compound  space group  theory  result
H2Te  P21/m  r2SCAN+rVV10  unscreened plasma energy of free electrons 5.87 eV; least unscreened plasma energy over polarisations 0.17 eV; lowest plasmon 4.81 eV; interband onset 0.34 eV; width of clear window above plasmon 1.19 eV; plasmonic quality −ε1/ε2 at 633 nm 5.9
ICl5  Pm  r2SCAN+rVV10  unscreened plasma energy of free electrons 2.03 eV; least unscreened plasma energy over polarisations 0.12 eV; lowest plasmon 5.29 eV; sunlight absorbed by an opaque piece 75 %; daylight through a 10 nm film 82 %; width of hyperbolic range 0.54 eV